DFT results

[TASK] BaNb2O6 (space group C2/m), (010) surface, 7.8 Å film: electron affinity = 1.58 eV
[r2SCAN] Cs3K2AuAs2, (11-20) thin film, about 9 Å thick (on the ordered crystal's own axes), with Ag for the outermost Au: electron affinity = 1.92 eV
[r2SCAN] Li3BrI2(100) surface (space group Imm2, orthorhombic), 10.9 Å film: electron affinity = 1.72 eV
[r2SCAN+D3(BJ)] Zr3S2Se3Te (space group Cm, monoclinic), 2D sheet, 1 layer: electron affinity = 5.08 eV
[MS1] In5NP3As(010) surface (space group Cm, monoclinic), 4.0 Å film: electron affinity = 3.57 eV
[MS-PBEl] KPtO6I (space group P312), (11-20) surface, 7.8 Å film: electron affinity = 5.09 eV
[HISS] Ga2AlBAs4(010) surface (space group Cm, monoclinic), 9.6 Å film: electron affinity = 4.20 eV
[BLYP] silver aluminate (AgAlO2) (space group I-42d, tetragonal), (110) facet, 5.2 Å film: electron affinity = 4.05 eV
[r2SCAN] ordered Cd0.75Zn0.25S0.75Te0.25(010) surface (space group Cm, monoclinic), 4.1 Å film: electron affinity = 3.37 eV
[HSE12] Cs2AgAuTe2(11-20) surface (space group P-6m2, hexagonal), 7.1 Å film: electron affinity = 2.14 eV
[HSE06] La2NiZnO6(11-20) surface (space group R-3, rhombohedral), 8.2 Å film: electron affinity = 5.39 eV
[N12] Cd2OSe(110) surface (space group Cmc21, orthorhombic), 10.8 Å film (remark: doubtful: the cells may differ in a second way, such as a distortion that only some of them made, so their differences needn't come from the stated change): electron affinity = 4.53 eV